Computed values

| crystal | system | theory | remark | result |
|---|---|---|---|---|
| gaseous 1,3-butadiene | C atom (bonded to 2 H and C; one of 2 alike), gas phase, single molecule | r2SCAN ΔSCF on r2SCAN+rVV10 geometries | - | core-level C 1s binding energy (from the vacuum level, calibrated to one measured line) 290.09 eV; core-level C 1s binding-energy shift (relative to C bonded to 4 H in gaseous CH4) -0.75 eV; initial-state part of the C 1s shift (relative to C bonded to 4 H in gaseous CH4) 0.60 eV; final-state (screening) part of the C 1s shift (relative to C bonded to 4 H in gaseous CH4) -1.35 eV |
| a single Sb adatom on α-cristobalite SiO2(101) with 4.9 F per nm² | unreacted with the surface | r2SCAN+rVV10 | this method missed its lab check | binding energy against the free atom (positive if bound) 0.17 eV |
| a-In-Zn-O (cation ratio In:Zn = 1:5) | O atom (neighbours Zn at 1.92 Å (which has 3 O), Zn at 1.95 Å (4 O), Zn at 1.97 Å (4 O), Zn at 2.11 Å (4 O); 3.3 Å from the defect) at an O vacancy holding one H (charge 0; as H on metal; the missing O was bonded to 2 In and 1 Zn; nearest metals In at 2.3 Å, Zn at 2.5 Å, Zn at 2.6 Å, In at 2.7 Å and In at 2.8 Å) | LAK on r2SCAN geometries | a learned potential made the glass; the structure isn't a minimum in HSE06; this form is never the stable one in HSE06 | net s spin on the atom (in its PAW sphere) 0.003 electrons; net p spin on the atom (in its PAW sphere) 0.049 electrons |
| F-covered Ge(111) | reaction H2(g) + F* → H* + HF(g) (exchange with a surface group; the two bonds swap partners) at a surface Ge atom, A = 1.25 nm² per surface cell | HSE06-D3(BJ)//r2SCAN+rVV10 with a ωB97M-V cluster correction | not checked against measurements | adsorption energy before reaction (negative if bound) -0.05 eV; reaction energy (from the separated reactants to the separated products) 0.02 eV |
| charge-compensated Al/Sc co-doped polar orthorhombic ZrO2 (Pca2_1) with Al on 3.12% and Sc on 3.12% of cation sites and vacancies on 1.56% of O sites | σ = 0, Zr30AlScO63 SQS (one configuration), lowest path found for P reversal of 32 f.u., no constraint on the path | HSE06 on r2SCAN+rVV10 geometries | - | calculated band gap (at the transition state) 5.15 eV |
| InGaZnO4 in the amorphous state | O atom (bonded to 3 In and 1 Zn; 3.52 Å from the defect) at an O vacancy (charge +2; the missing O was bonded to 1 In and 2 Ga; nearest metals Ga at 1.9 Å, Ga at 2.2 Å, In at 2.3 Å, Zn at 2.8 Å and Zn at 2.9 Å) | r2SCAN meta-GGA | not checked against measurements; a learned potential made the glass; without the cell's charged background, about 0.2 eV higher per unit of positive charge; with the core hole its sign may differ | initial-state O 1s binding-energy shift (relative to its element's mean in the defect-free film) -0.06 eV; initial-state O 1s binding-energy shift (relative to the same atom without the defect) 0.21 eV |
| gas-phase reaction AlH2I → AlI + H2 | - | PBE0-D3(BJ) | - | magnitude of the transition state's imaginary frequency 1326 cm-1; shortest Al-H distance in the transition state (breaking bond) 1.584 Å; longest Al-H distance in the transition state (breaking bond) 1.811 Å; H-H distance in the transition state (forming bond) 1.414 Å |
| an extra Cu atom in amorphous As2Se3 | Fermi level at mid-gap | r2SCAN meta-GGA | this method missed its lab check; a learned potential made the glass; no lower charge was tried; the guest binds to a flaw of the glass in some cells | most stable charge state -1 e |